DFT results

LaIr3Al2 (space group P6/mmm)
functional: r²SCAN
magnetic moment per atom: 0.0 μB/atom

Cu₃AuI₄ (space group No. 215)
functional: r2SCAN+D4
magnetic moment per atom: 0.0 μB/atom

Cs2ClF3 (space group I4mm)
functional: r²SCAN
magnetic moment per atom: 0.0 μB/atom

YAgHg (space group Pmmm)
functional: r2SCAN+rVV10
magnetic moment per atom: 0.0 μB/atom

Ti₃InH (space group No. 194)
functional: PBEsol
magnetic moment per atom: 0.0 μB/atom

SrMg₂N₂ (space group No. 164)
functional: HSE06
magnetic moment per atom: 0.0 μB/atom

Hf₃NbPb₂C₂ (space group No. 156)
functional: r²SCAN
magnetic moment per atom: 0.0 μB/atom

TiRhAs (space group No. 62)
functional: r2SCAN+rVV10
magnetic moment per atom: 0.0 μB/atom